Simulation summary

We ran r²SCAN on AlGaSTe2 [Cc] and found that its mean distance from Al to its nearest neighbour is 2.199 Å.
When Al4Ga2N3P3 [Cm] is calculated with r²SCAN+D3(BJ), the mean distance from Al to its nearest neighbour is 1.953 Å and the mean distance from Ga to its nearest neighbour is 2.044 Å.
When Mg4AlGa3As4O4 [P1] is calculated with r²SCAN, the mean distance from Al to its nearest neighbour is 1.820 Å.